When Ga2Al4As5P [P3m1] is calculated with HSE06, the lowest photon energy hν with α ≥ 10 μm⁻¹ is 3.295 eV, the spectral reflectance at 589 nm is 27.98 %, the index of refraction n for 589 nm light is 3.245, the imaginary part of the refractive index at 589 nm is 0.064, the index of refraction n for 193 nm light is 1.905 and the imaginary part of the refractive index at 193 nm is 3.033. We ran HSE06 on Ag3P11 [Cm] (-1% isotropic strain within the (100) plane) and found that its lowest photon energy hν with α ≥ 10 μm⁻¹ is 2.374 eV, its spectral reflectance at 589 nm is 34.55 %, its index of refraction n for 589 nm light is 3.844, its imaginary part of the refractive index at 589 nm is 0.166, its index of refraction n for 193 nm light is 1.936 and its imaginary part of the refractive index at 193 nm is 2.332.